Computed values

Crystal; Symmetry; System; Method; Calculated energy gap [eV]
Ga4N2PAs; P-42m; -; r2SCAN+rVV10; 0.00
YBiO4; I41/amd; -; r2SCAN; 1.46
YCo2Ni2Sn; Cmmm; -; HSEsol; 0.00
HgBaNaAs; F-43m; -; r2SCAN+D3(BJ); 0.94
GaAuTi; F-43m; at the lattice parameters of HfAuGa; HSE06; 0.88
H2Sn2SOI2; Cm; -; DSH; 2.79
CdCaRb2As2; P-4m2; -; HSE06; 1.25
Al5N2P2As; R3m; -; HSE06; 0.00